Simulation summary

## the reaction CHNH2* → NH2* + CH* on Ir(111)
harmonic transition-state theory on rev-vdW-DF2 results
remark: this method missed its lab check on barriers
200 °C forward rate constant, log10(k/s⁻¹): 3.2
300 °C forward rate constant, log10(k/s⁻¹): 5.1
400 °C forward rate constant, log10(k/s⁻¹): 6.5
log10(k_rev/s⁻¹) at 300 °C, per site at unit coverages: 1.7

## gas-phase dissociative electron attachment e⁻ + Si(O)MeCl → SiMeCl + O⁻
B2GP-PLYP-D3(BJ)//ωB97X-D3(BJ) results
remark: not checked against measurements
0 K thermochemical threshold energy: 4.77 eV

## clean Rh(111), Al atom (in C4H10AlO; bonded to O and C, and to 2 Rh of the surface) of reacted AlMe2(OiPr) (split into C4H10AlO (on Rh) and CH3 (on Rh)), coverage = 1.01/nm2
r2SCAN+rVV10 results
remark: other products may be lower
Al-O bond distance: 1.78 Å
Al-C bond distance: 1.96 Å
adsorbate–surface Al–Rh bond length: 2.48 Å
perpendicular height above the outermost heavy atom of the adsorbate-free substrate: 2.1 Å

## InN (indium nitride), Zn_{In} center
DD-RSH-CAM results
closest zinc–nitrogen distance, charge state 0: 2.00 Å
displacement of Zn from the lattice site in charge state 0: 0.37 Å
closest zinc–nitrogen distance, charge state -1: 2.09 Å
displacement of Zn from the lattice site in charge state -1: 0.01 Å

## breaking of the Si–N bond by two molecules of aqueous HF in a Si(NHSiH₃)₂F-NHSiH₃ cluster representing silicon nitride, microsolvated by 3 additional H2O, c(preassociated etchant) = 1 mol/L, associative path
ωB97M-V/SMD//B3LYP-D4 results
remark: this method missed its lab check; ωB97M-V's Si-N barriers are far below those from measured etch rates
gas-phase electronic contribution to the activation free energy at 25 °C: -17.6 kJ/mol
continuum solvation contribution to ΔG‡ at 25 °C: 1.0 kJ/mol
contribution of the zero-point energy change to the free energy of activation at 25 °C: 8.1 kJ/mol
thermal enthalpy contribution to ΔG‡ at 25 °C: 2.0 kJ/mol
entropic component of the activation free energy (−TΔS, 25 °C): 51.4 kJ/mol

## model 2 of the polar SiO₂/4H-SiC interfaces, C atom (bonded to 3 Si at 1.84 Å; 0.0 Å from the defect's centre; 0.9 Å into the 4H-SiC from the interface at the C face (000-1) of 4H-SiC) at a C dangling bond (backed by three Si) (charge 0; spin moment 1 μB; 0.9 Å into the 4H-SiC from the interface at the C face (000-1) of 4H-SiC) in a stack
hybrid DFT (HSE06) results
remark: one small model of the interface
C IAO charge (ground state): -0.82 e

## gas-phase reaction SnMe3(nPr) → SnHMe3 + propene
CCSD(T)//PBE0-D3(BJ) results
remark: not checked against measurements
reaction enthalpy at 298 K: 97.4 kJ/mol

## SiO₂ (silica) (space group P3₁21, no. 152), α-quartz type, under purely uniaxial tensile stress along [10-10]
DFT (r2SCAN) results
remark: past the peak, where the crystal may have given way
separation of the silicon–oxygen neighbours most extended by the load at 45% applied tensile strain: 1.986 Å

## otherwise H-terminated Si(110), band of the umbrella of SiH3 bonded to Si (one mode per cell) at the reacting site after the step Si2H6(g) → Si2H5* + H* (at two bonded surface atoms (bare Si and bare Si)), simulation cell of 1.3 nm²
DFT-PBEsol results
remark: the product may have lower forms
harmonic vibrational frequency: 811 cm^-1

## gas-phase reaction NbF4(NMe2) → NbF4 + NMe2
a collision-limit estimate on r2SCAN-D4//PBE0-D3(BJ) results
remark: not checked against measurements
log10 of the upper-bound first-order rate constant (s⁻¹) in the high-pressure limit at 200 °C: -13.5
log10 of the upper-bound first-order rate constant (s⁻¹) in the high-pressure limit at 300 °C: -7.7
log10 of the upper-bound first-order rate constant (s⁻¹) in the high-pressure limit at 400 °C: -3.7

## HfZrO4 (space group Pc), Ga on Hf's site, polar orthorhombic phase, Hf and Zr in alternate (001) planes, charge -2, spin 1/2, about C1 symmetry, nucleus: Hf with 7 O at 2.01 to 2.28 Å, 3.57 Å from the atom with the most spin
PBEsol on HSE06 geometries results
remark: this charge is never the stable one
Voronoi atomic spin population ρ: 0.013 electrons

## Al (aluminum) (space group Fm-3m, no. 225), biaxial tension, εxx = εyy, σzz = 0, z ⊥ (110)
DFT (r2SCAN) results
average in-plane true stress at 12% biaxial strain: 11.6 GPa